Calculated properties

Na4BiInO6 in C2 | r2SCAN | bismuth 6s occupation number per atom 1.0 | Bi 6s-band center vs. VBM (occupied states) -8.01 eV | bismuth 6p occupation number per atom 1.2 | Bi 6p-band center vs. VBM (occupied states) -3.24 eV | indium 5s occupation number per atom 0.6 | In 5s-band center vs. VBM (occupied states) -3.99 eV
NiPdAs in Pnma | r2SCAN | reflectance (λ = 450 nm) 53 % | reflectance (λ = 550 nm) 60 % | reflectance (λ = 633 nm) 61 % | reflectance (λ = 650 nm) 61 %